Computed values

1. gaseous W(NH2)4Cl: ωB97M-V//ωB97X-D3(BJ) multiplicity of the most stable spin state 2
2. gaseous MnCp(CO)(PH3), name: carbonyl(cyclopentadienyl)(phosphine)manganese: ωB97M-V//ωB97X-D3(BJ) (remark: a ground state's spin is unsure) ground state multiplicity M 3